First-principles data

NV⁻ center in 3C-SiC with Sn at the cap site under (−2, −2, +2)% strain; ΔSCF r²SCAN with Berry-phase dipoles; linear Stark dipole along the z axis: 0.341 D